Simulation summary

LaCuGe2 (Cmcm), r2SCAN structure, axes c < a < b by r2SCAN meta-GGA -> ρ₀λ product along a (constant mean free path approximation) 20.4 ×10⁻¹⁶ Ω m², ρ₀λ product along b (constant mean free path approximation) 41.3 ×10⁻¹⁶ Ω m², ρλ along the c axis at constant λ 23.1 ×10⁻¹⁶ Ω m², constant-mean-free-path ρλ (harmonic mean over the three principal axes) 25.7 ×10⁻¹⁶ Ω m²
a rearranged form of amorphous Si3N4 with NH2 and NH, after adsorbing 3.4 HCl per nm², 1.16 nm² cell by r2SCAN+rVV10 (remark: a rebuilt layer, which a real surface needn't reach; one patch of a glass that a learned potential made) -> average Bader charge, before surface modification, on surface N atoms that receive 1 added H -1.83 e, post-modification mean Bader charge of surface N bound to 1 added H -1.58 e, average initial length of the N–Si back bonds left unbroken by the modification, for surface N atoms that bond to 1 added H 1.743 Å, mean N–Si back-bond length after modification, intact back bonds of surface N bonded to 1 added H 1.722 Å
the reaction SiIN(C(CH3)(NCH3))(CH3)* → SiN(C(CH3)(NCH3))(CH3)* + I* on Si-terminated IrSi(011) (axes b < a < c) by rev-vdW-DF2 -> r(Si···I) of the scissile bond in the transition structure 3.14 Å, absolute value of the transition-state imaginary frequency, frozen slab 41 1/cm, q_Bader(ads) at the TS 0.23 e, ZPVE correction to the forward barrier height -0.03 eV
the gas-phase protolysis GaF3 + CH3OH → Ga(CH3O)F2 + HF by ωB97X-D3(BJ) -> reaction entropy ΔS_r (298 K, 1 bar) 2.7 J/(mol K), zero-point vibrational energy contribution to the heat of reaction -5.9 kJ/mol
gas-phase dissociation GaEt → Ga + C2H5 by ωB97M-V//ωB97X-D3(BJ) (remark: not checked against measurements) -> D_0 2.39 eV
aqueous cleavage of the Sn-O bond of Sn(OH)3-OIn(OH)2(H2O) (a cluster model of an oxide of In, Ga, Zn or Sn, such as IGZO or ITO) by oxalic acid, 3 additional explicit water molecules, 1 M etchant, pathway in which the metal first binds the incoming group by PBE0-D3(BJ)/SMD//B3LYP-D4 (remark: this method missed its lab check; the vibrations don't confirm a saddle; includes the metal's uptake of water; the metal may hold too few waters; forms with a further bridge, which can be much lower, were left out) -> G_rel of the 1st TS (forming Sn–O bond, 25 °C, zero at separated reactants) -14.0 kJ/mol
amorphous In-Ga-Zn oxide (In:Ga:Zn = 1:1:2), Zn atom (bonded to 4 O; 3.68 Å from the defect) at an O vacancy (charge 0; the missing O was bonded to 2 Ga and 1 Zn; nearest metals Ga at 1.4 Å, Ga at 1.4 Å, Zn at 2.1 Å, In at 3.1 Å and Zn at 3.2 Å) by LAK on r2SCAN geometries (remark: such values missed their lab check; a learned potential made the glass) -> QCC C_Q for Zn-67 18.2 MHz
monoclinic HfO2 (P21/c), Si on Hf's site next to a vacancy of O, charge +2, on the O site with 3 Hf at 2.04 to 2.14 Å and the O site with 4 Hf at 2.14 to 2.25 Å, atom: Si with 4 O at 1.67 to 1.70 Å, part of the defect by r2SCAN meta-GGA -> net Bader charge on Si in the ground state 3.17 e
amorphous InGaZnO4 (a-InGaZnO4), Zn atom (neighbours O at 1.92, 1.99, 2.01 and 2.01 Å; H at 1.76 Å; nearest metal Zn at 2.79 Å; 1.76 Å from the defect) at interstitial H (charge 0; as H on metal; nearest metals Zn at 1.7 Å, Zn at 1.8 Å, In at 2.4 Å, Zn at 2.5 Å and In at 3.2 Å) by HSE06 on r2SCAN geometries (remark: a learned potential made the glass; the isotropic part lacks core polarization; this form is never the stable one in HSE06) -> ⁶⁷Zn isotropic hf coupling -46.5 MHz, smallest-magnitude principal component of the zinc-67 hyperfine interaction -31.3 MHz, ⁶⁷Zn hyperfine principal value (intermediate in magnitude) -50.2 MHz, largest-magnitude principal value of the ⁶⁷Zn hyperfine tensor -57.9 MHz
amorphous SiO2 with 4.1 OH per nm², full inhibitor layer of hexafluoroacetylacetone (enol) (bound by Hhfac + OH* → C5HO2F6* + H2O), 1.45 nm² cell, 2.8 molecules per nm² by r2SCAN+rVV10 (remark: this method missed its lab check on layers' densities and losses; one patch of a glass that a learned potential made; the full layer is unfavourable at 200 °C and 100 Pa; the slab has a lower form; this layer may not form) -> mean per-molecule reaction energy (ΔE) 0.23 eV, energy change on re-adsorption of the most loosely bound inhibitor molecule 0.46 eV
SiH2CH3* fragmentation step giving CH3* + SiH2* on an Ru(0001) slab by harmonic transition-state theory on rev-vdW-DF2 (remark: this method missed its lab check on barriers; a bond is so stretched that an adsorbate may be little more than its pieces; the barrier may be far too high, as the path may not begin at the reactant's lowest pose) -> lg(k_fwd/s⁻¹) at 200 °C 0.7, lg(k_fwd/s⁻¹) at 300 °C 2.7, lg(k_fwd/s⁻¹) at 400 °C 4.1
borophosphosilicate glass (Si28B6P4O75, B:P:Si = 3:2:14), reaction B-O + H2 → B-H + H-O of one molecule with one B-O bond, at one 1.37 Å bond between the attacked B (bonded to 3 O) and the leaving O (bonded to 1 B and 1 Si, bond angle 129°), selected for its low transition state by r2SCAN+rVV10 (remark: barely checked against measurements; the glass is a bond-switching model; probably about 0.2 eV too low, to judge by coupled cluster on molecules; the highest of 2 saddles) -> TS energy (relative to the isolated molecule and bare glass) 1.74 eV, energy barrier relative to the most stable pre-reaction complex at the bond 1.37 eV
first intermediate species in the splitting of the Si–O linkage of Si(OSiH3)(OH)2–OSiH3 (a molecular cluster model of SiO2) by HF attack in water, 6 further explicit waters, etchant at 1 mol/L, associative path; at this point: adduct by B3LYP-D4/C-PCM -> interatomic distance r(Si-O) for the bond to the departing group 1.778 Å, Si-F bond length (entering group) 1.725 Å, bond angle between the newly attached and departing groups 178 °
reaction Al(N(CH3)2)2(Cp)* → Al(N(CH3)2)(Cp)* + N(CH3)2* on Al-terminated θ-CuAl2(001) by rev-vdW-DF2 -> r(Al···N) of the scissile bond in the transition structure 2.87 Å, absolute value of the transition-state imaginary frequency, frozen slab 95 1/cm, q_Bader(ads) at the TS -1.37 e, ZPVE correction to the forward barrier height -0.05 eV
alpha-titanium, W(Ti) center by r2SCAN meta-GGA (remark: the same calculation in PBEsol missed its lab check) -> algebraically smallest eigenvalue of P_ij, the elastic dipole tensor (positive if the crystal expands) -4.2 eV, middle principal value of the elastic dipole tensor P_ij (positive = expands the crystal) -1.2 eV, maximum eigenvalue of the elastic dipole tensor P_ij (positive = expansive) 0.5 eV
SiI2/TiSi2(021) adsorption system (C49 phase, Si outermost layer, axes ordered a < c < b) by detailed balance with unit sticking on rev-vdW-DF2 (remark: this method missed its lab check on binding energies; an adsorbate has partly split; some starts fell apart, so it may be short-lived) -> log10 of the desorption rate constant in s⁻¹ at 200 °C -7.1, log10 of the desorption rate constant in s⁻¹ at 300 °C -2.9, log10 of the desorption rate constant in s⁻¹ at 400 °C 0.0
the reaction Si(CH3)2(OC(CH3)(CHC(CH3)(O)))* → acac* + Si(CH3)2* on Ni(111), acac: acetylacetonate by optB88-vdW//rev-vdW-DF2 (remark: the same calculation in rev-vdW-DF2 missed its lab check) -> transition-state energy relative to the adsorbed reactant 0.61 eV
Al in place of one Ru atom 2.1 Å below the Al/Ru-terminated RuAl(110) surface by RPBE on rescaled rev-vdW-DF2 geometries (remark: the same calculation in rev-vdW-DF2 missed its lab check on pure metals) -> Al_Ru defect formation energy with chemical potentials from solid Al and solid Ru -0.26 eV, segregation energy relative to the equivalent site 4.2 Å below the surface (negative if this site is favored) -0.53 eV
the reaction NH3* + F* → NH2* + HF* on Al/Co-terminated CoAl(110) by RPBE//rev-vdW-DF2 (remark: not checked against measurements) -> Δ_rE for separately adsorbed species 0.79 eV
3-atom Mn nanocluster on ML h-BN, lowest-energy isomer identified, without surface reaction by r2SCAN+rVV10 (remark: this method missed its lab check) -> E_b = [n E_adatom/slab − E_cluster/slab − (n − 1) E_slab]/n 0.69 eV, energy to remove one atom from the cluster as an isolated adatom 1.34 eV, cohesive energy per atom of the adsorbed cluster, including its bonding to the surface, vs. free atoms (positive = bound) 0.85 eV
O vacancy near the a-Al2O3/c-In2O3(001) (bixbyite) interface, 1.2 Å into the amorphous Al2O3 from interface 1, total charge 0, reaction: the O vacancy + H2 → 2 H on its cations by HISS + transition-state theory with a kT/h prefactor (remark: one path at one site in one model; an end point may not be fully relaxed; more than one step, with one saddle converged; not checked against measurements) -> log10 of the reverse-reaction rate per second with zero-point vibrational energy correction, 125 °C -4.2, log10 of the reverse-reaction rate per second with zero-point vibrational energy correction, 400 °C 3.0
gas-phase ion-pair formation e⁻ + SbMe2 → SbMe⁺ + CH3⁻ + e⁻ by CCSD(T)//ωB97X-D3(BJ) (remark: not checked against measurements) -> thermodynamic threshold (T = 0 K) 10.11 eV
gas-phase dissociative ionization e⁻ + GeH2Me → GeHMe⁺ + H + 2 e⁻ by B2GP-PLYP-D3(BJ)//ωB97X-D3(BJ) (remark: not checked against measurements) -> thermodynamic threshold (T = 0 K) 10.65 eV
β-Ga2O3 (C2/m), Ge on Ga's site, on the 4i site with 4 O neighbours at a mean 1.85 Å by DD-RSH-CAM -> Ge–O nearest-neighbour bond length for charge +1 1.74 Å, Δr(Ge) from the lattice site, q = +1 0.00 Å
*SiClCH3 → *SiCH3 + *Cl on the Ni/Si-terminated NiSi(111) facet by rev-vdW-DF2 -> r(Si···Cl) of the scissile bond in the transition structure 2.47 Å, absolute value of the transition-state imaginary frequency, frozen slab 83 1/cm, q_Bader(ads) at the TS -0.45 e, ZPVE correction to the forward barrier height -0.02 eV
ZrCl4 adsorbed on bare In0.5Ga0.5As(110), coverage 0.69 per nm², intact by RPBE-D3//r2SCAN+rVV10 (remark: the same calculation in r2SCAN+rVV10 missed its lab check; the alloy is an ordered stand-in) -> E_ad (negative values indicate attraction to the surface) -1.01 eV
Al(N(CH3)2)2Br adsorbed on Al/Sc-terminated Al3Sc(111) by rev-vdW-DF2 (remark: this method missed its lab check) -> adsorption energy, with more negative values meaning stronger binding -2.15 eV, reaction energy of formation from solid aluminum and the gases HBr, CH4, NH3 and H2 0.04 eV
organosilicate glass (SiCOH) with one methyl group to each Si (modelled as Si22C22O33H66), reaction Si-CH3 + NH3 → Si-NH2 + CH4 of one molecule with one Si-CH3 bond, at one 1.85 Å bond picked as typical, with the attacked Si bonded to 3 O and 1 C, and the leaving C to 3 H and 1 Si at angles of 110°, 111° and 112° to the bond, in the product by r2SCAN+rVV10 (remark: the glass is a bond-switching model) -> distance between the attacked Si and the N of the molecule 1.70 Å
reaction Mo((CH3)3CN)2(N(CH3)2)2* → Mo(CH3C(CH2)(CH3)N)((CH3)3CN)(N(CH3)2)2* + H* on Mo(321) by RPBE//rev-vdW-DF2 (remark: this method puts whole depositions too far uphill) -> Δ_rE for separately adsorbed species -0.71 eV
amorphous MgSiO3, reaction Si-O + NH3 → Si-NH2 + H-O of one molecule with one Si-O bond, at one 1.62 Å bond picked as typical, with the attacked Si bonded to 4 O, and the leaving O to 1 Si and 3 Mg at angles of 80°, 128° and 139° to the bond by PBE0-D3(BJ) on r2SCAN+rVV10 geometries (remark: barely checked against measurements; a learned potential made the glass; other bonds change too; probably about 0.2 eV too low, to judge by coupled cluster on molecules; the search is unsure in glasses with a metal; the highest of 3 saddles; includes the molecule's move from another atom, where it may react more easily) -> energy barrier relative to the most stable pre-reaction complex at the bond 1.61 eV
SiI3N(C(CH3)(NCH(CH3)2))(CH(CH3)2)/CoSi2(110) (Co/Si-terminated) by detailed balance with unit sticking on rev-vdW-DF2 (remark: this method missed its lab check on binding energies; a lower, chelated state may have been missed) -> log10 of the desorption rate constant in s⁻¹ at 200 °C 10.3, log10 of the desorption rate constant in s⁻¹ at 300 °C 11.8, log10 of the desorption rate constant in s⁻¹ at 400 °C 12.8
amorphous In-Ga-Zn-O (In:Ga:Zn = 2:1:1), Ga atom (bonded to 4 O; 3.86 Å from the defect) at an O vacancy holding one H (charge -1; as H on metal; the missing O was bonded to 2 In and 1 Ga; nearest metals In at 1.9 Å, Ga at 2.1 Å, In at 2.3 Å, Zn at 2.7 Å and Zn at 3.2 Å) by r2SCAN meta-GGA (remark: such values missed their lab check; a learned potential made the glass; it may ionize in a larger cell; metals trap two of the electrons, and in HSE06 such forms are almost never as stable as charge +1) -> ⁷¹Ga NMR quadrupolar coupling parameter C_Q 18.8 MHz, electric field gradient asymmetry parameter 0.70